First-principles data

When Mg3CdTe3S (space group #160) is calculated with rSCAN, the energy of mixing ΔE_mix (reference states: Mg3CdTe4 and Mg3CdS4, both in space group P-43m) is 31.60 meV/atom. We ran DFT-HSE06 on Pb2SnSeTe2 (space group #44) and found that its atomic volume is 32.2 Å³ per atom. When AuLaO2 (space group #166) is calculated with DSH, the theoretical bandgap energy is 4.70 eV. We ran DFT-HSE06 on Zn3In2O6 (space group #160) ((0001) in-plane biaxial strain of +3%) and found that its lattice parameter a is 3.510 Å, its lattice constant c is 40.80 Å, its crystallographic density D_x is 5.973 g/cm3, its mean NN distance is 2.018 Å, its d_min(In–first shell) is 2.027 Å and its first-shell In bond distance (max.) is 2.258 Å. We ran DFT-HSE06 on Lu2InSn3O6 (space group C2/m) (-3% biaxial strain in the (010) plane) and found that its density of states within about 0.4 eV of the Fermi energy is 0.109 states/eV per atom and its average in-plane stress (σ_xx + σ_yy)/2 (tensile > 0) is -7.255 GPa. We ran SG4 on Zr5Mo (space group #12) ((001) in-plane biaxial strain of +2.4%) and found that its density of states within about 0.2 eV of the Fermi energy is 1.410 states/eV per atom. We ran BEEF-vdW on SAt (space group #2) (with the lattice vectors of SeAt) and found that its theoretical minimum direct energy gap is 0.849 eV. We ran DFT-PBEsol on MgCu2SiS4 (space group #31) (+1.5% biaxial strain in (001), no Poisson relaxation) and found that its lowest optical phonon frequency at Γ (imaginary shown as negative) is 59.77 cm^-1, its average ε_∞ is 6.865 and its orientationally averaged refractive index in the long-wavelength limit is 2.620.